DFT results

* amorphous oxide of In and Zn in the atomic ratio 1:2, O atom (bonded to 1 In and 3 Zn; to 5 Zn without the defect; 3.77 Å from the defect) at interstitial H (charge -1; as a hydroxyl; nearest metals Zn at 2.5 Å, Zn at 2.5 Å, In at 2.7 Å, In at 2.9 Å and Zn at 3.0 Å): LAK on r2SCAN geometries (remark: such values missed their lab check; a learned potential made the glass; it may ionize in a larger cell; metals trap two of the electrons, and in HSE06 such forms are almost never as stable as charge +1; includes a lasting rearrangement of the glass) ¹⁷O quadrupole coupling C_Q (eQV_zz/h) 2.01 MHz
* p(2×2)-O on Ru(0001) at a quarter monolayer in hcp hollows, band of the symmetric Ru-O stretch of O bonded to Al and three Ru (one mode per cell) at the reacting site after the step AlMe3 → AlMe2* + Me*, 1.0 nm² cell: r2SCAN+rVV10 (remark: the product may have lower forms) average bond length for the stretching mode 2.120 Å, bond-projected interatomic force constant in Cartesian coordinates 5.9 eV/Å²
* activated complex in the gas-phase protolytic reaction between MoO2(CH3O)Cl and CH3OH that yields MoO2(CH3O)2 and HCl, singlet path: ωB97X-D3(BJ) bond-forming H···Cl distance 1.49 Å, Mayer bond index for the forming H-Cl bond 0.60
* C in Fd-3m, interstitial H adjacent to a vacancy (H(i)–V(C)), charge -3, atom: C with 3 C at 1.48 Å, 1.7 Å from the defect: HSE06 ΔSCF on r2SCAN geometries (remark: such values missed their lab check; one k-point can split like atoms by about 0.3 eV) C 1s XPS chemical shift relative to the defect-free host -6.25 eV
* amorphous In-Ga-Zn oxide (In:Ga:Zn = 3:1:1), O atom (bonded to 3 In and 1 Zn; 2.76 Å from the defect) at an O vacancy (charge +2; the missing O was bonded to 3 In; nearest metals In at 2.2 Å, In at 2.5 Å, In at 3.1 Å, Ga at 3.5 Å and In at 3.5 Å): HSE06 on r2SCAN geometries (remark: such values missed their lab check; a learned potential made the glass) ¹⁷O quadrupole coupling C_Q (eQV_zz/h) 4.00 MHz
* bare TiN(100), surface Ti atom (bonded to 5 N, and to Cl of the adsorbate; level with the adsorbate-free surface's top heavy atom; one of 3 alike) beside intact adsorbed WOCl4, coverage 0.86 per nm²: PBEsol ΔSCF on r2SCAN+rVV10 geometries (remark: its lab check passed, but had no case like this) Ti 2p3/2 chemical shift referenced to the substrate's own Ti 2p3/2 line 0.25 eV
* amorphous In-Ga-Zn-O (In:Ga:Zn = 3:1:2), O atom (bonded to 1 In, 1 Ga and 1 Zn; 2.89 Å from the defect) at an O vacancy holding one H (charge +1; as H on metal; the missing O was bonded to 3 In and 1 Ga; nearest metals Ga at 1.9 Å, In at 2.2 Å, In at 2.3 Å, In at 2.7 Å and Zn at 3.0 Å): r2SCAN meta-GGA (remark: not checked against measurements; a learned potential made the glass; without the cell's charged background, about 0.2 eV higher per unit of positive charge; with the core hole its sign may differ) initial-state oxygen 1s core-electron binding energy minus its mean value in the film without defects 0.02 eV, O 1s binding energy shift without final-state effects, relative to the same atom in the absence of the defect 0.12 eV
* amorphous In-Ga-Zn oxide (In:Ga:Zn = 4:1:1), O atom (bonded to 2 In, 1 Ga and 1 Zn; 3.46 Å from the defect) at an O vacancy (charge +2; the missing O was bonded to 2 In and 1 Ga; nearest metals In at 2.3 Å, Ga at 2.6 Å, In at 2.8 Å, Zn at 3.0 Å and In at 3.8 Å): r2SCAN meta-GGA (remark: such values missed their lab check; a learned potential made the glass) ¹⁷O quadrupole coupling C_Q (eQV_zz/h) 2.03 MHz, quadrupolar asymmetry 0.60
* Ti diffusion along the Σ5 (001) twist grain boundary in fcc Ir: r2SCAN meta-GGA (remark: this method missed its lab check) E_seg relative to the most stable bulk Ir site (negative = bound) -0.18 eV
* zincblende InP, P-on-In antisite defect adjacent to Be replacing In (P(In)–Be(In)), charge -1, Cs symmetry, local vibrational mode: the 9th highest of 13 found about its light atoms, in a phonon gap: r2SCAN meta-GGA (remark: further local modes may be missing; the cell may be too small) greater of the fractional contributions to the mode kinetic energy from the 2 P neighbours 2.24 Å away from the Be of the defect 0.32, mode KE fraction on one P at 2.24 Å from defect Be (lower of 2 values) 0.21, fraction of the mode's kinetic energy localized on the defect's P atom 0.07, kinetic-energy fraction of the mode carried by the higher-contributing of 2 P atoms 2.32 Å from the defect's P 0.07, fraction of the mode's kinetic energy localized on the defect's Be atom 0.06, mode localisation by kinetic energy fraction on the more weakly participating of 2 P neighbours 2.32 Å from the defect's P 0.06
* Rh(CH2CHCH2)3* → Rh(CH2CHCH2)2* + CH2CHCH2* on Rh(211) with 2.2 CH2CHCH2/nm² preadsorbed, 1.78 nm² cell: harmonic transition-state theory on rev-vdW-DF2 (remark: this method missed its lab check on clean surfaces' barriers; no saddle, as the path falls straight to the products; may be too fast, as any rise to the separated fragments isn't counted) 200 °C forward rate constant, log10(k/s⁻¹) 12.2, 300 °C forward rate constant, log10(k/s⁻¹) 12.3, 400 °C forward rate constant, log10(k/s⁻¹) 12.4, log10 of the reactive sticking coefficient at 300 °C, neglecting site blocking by the layer 0.0
* the transition state of the gas-phase protolysis Sc(Me-amd)Cp2 + HCl → ScCp2Cl + HMe-amd, singlet path, step 2 of 2; HMe-amd: N,N'-dimethylacetamidine, Me-amd: N,N'-dimethylacetamidinate: ωB97X-D3(BJ) Sc–N distance (bond broken in the reaction) 2.29 Å, Sc-N MBO (bond broken on reaction) 0.83, H–Cl distance (bond broken in the reaction) 1.91 Å, H-Cl MBO (bond broken on reaction) 0.34, Sc–Cl separation for the bond created by the reaction 3.71 Å, Sc-Cl MBO (bond formed on reaction) 0.17